At the PET-OMAD-S (machine-learned potential) level, ordered Ge0.75Sn0.25 (P21/m, no. 11) (+1.6% biaxial strain in the (001) plane, other dimensions held) shows a strain energy per atom of 4.886 meV/atom and a mean in-plane stress (negative in compression) of 1.843 GPa.

At the DFT-PBEsol level, ordered Ga0.125Al0.875 (Cmmm, no. 65) (-2% uniaxial strain along [010]) (remark: doubtful: the k-mesh, or the interpolation on it, may be too coarse) shows a strain energy per atom of 1.776 meV/atom and an applied uniaxial stress (σ > 0 for tension) of -1.899 GPa.

According to rigid-ion Morse (force field), cassiterite (SnO2) (+1% biaxial strain in the (001) plane) has a strain energy per atom of 2.984 meV/atom and a mean in-plane stress (negative in compression) of 3.942 GPa.

According to rigid-ion Morse (force field), Al2ZnO4 spinel (Fd-3m, no. 227) (-1.5% biaxial strain in the (001) plane) has a strain energy per atom of 3.150 meV/atom and a mean in-plane stress (negative in compression) of -3.689 GPa.

According to rev-vdW-DF2, GeSb2Se2Te2 (R3m, no. 160) (+2% uniaxial strain along [11-20], other dimensions held) has a strain energy per atom of 2.720 meV/atom and an applied uniaxial stress (σ > 0 for tension) of 1.524 GPa.

At the SevenNet-l3i5 (machine-learned potential) level, ScInGa2O6 (R3) (+0.8% biaxial strain in the (0001) plane) shows a strain energy per atom of 1.560 meV/atom and a mean in-plane stress (negative in compression) of 2.743 GPa.

According to PET-OMAD-S (machine-learned potential), ordered Mg0.25Zn0.75O (P3m1, no. 156) (+1.5% uniaxial strain along [0001]) has a strain energy per atom of 1.170 meV/atom and an applied uniaxial stress (σ > 0 for tension) of 2.151 GPa.

At the DFT-PBEsol level, Al2NP (P3m1) (+2.4% biaxial strain in the (0001) plane) shows a strain energy per atom of 11.94 meV/atom and a mean in-plane stress (negative in compression) of 5.173 GPa.

According to EAM (force field), Cu3Au2Co (P2/m, no. 10) (-0.5% biaxial strain in the (001) plane) has a strain energy per atom of 0.435 meV/atom and a mean in-plane stress (negative in compression) of -1.062 GPa.

At the PBE+D3(BJ) level, ordered In0.5Ga0.5S0.5Se0.5 (P-6m2, no. 187) (-2% biaxial strain in the (0001) plane) shows a strain energy per atom of 6.671 meV/atom and a mean in-plane stress (negative in compression) of -2.127 GPa.

According to PET-OMAD-S+D3(BJ) (machine-learned potential), defect chalcopyrite Ga2ZnS4 (I-4, no. 82) (-2% biaxial strain in the (001) plane) has a strain energy per atom of 3.798 meV/atom and a mean in-plane stress (negative in compression) of -1.650 GPa.

At the PET-MAD-S 1.6 (machine-learned potential) level, ordered W0.5Mo0.5O3 (P21, no. 4) (-2% biaxial strain in the (001) plane) shows a strain energy per atom of 3.256 meV/atom and a mean in-plane stress (negative in compression) of -0.013 GPa.

According to PET-OMat-S+D3(BJ) (machine-learned potential), CaSrAsI (Pmm2, no. 25) (+1% biaxial strain in the (001) plane) has a strain energy per atom of 0.422 meV/atom and a mean in-plane stress (negative in compression) of 0.152 GPa.

According to DFT-r2SCAN, SrCeO3 (P3m1) (-4.5% biaxial strain in the (0001) plane, other dimensions held) has a strain energy per atom of 70.67 meV/atom and a mean in-plane stress (negative in compression) of -18.27 GPa.

At the GFN1-xTB (tight binding) level, ordered Ga0.5Al0.5As (Cm, no. 8) (+1.6% uniaxial strain along [100], other dimensions held) shows a strain energy per atom of 1.957 meV/atom and an applied uniaxial stress (σ > 0 for tension) of 1.687 GPa.

According to DFT-PBEsol, Si2N2O (Cmc21) (-2% biaxial strain in the (001) plane) has a strain energy per atom of 9.482 meV/atom and a mean in-plane stress (negative in compression) of -5.908 GPa.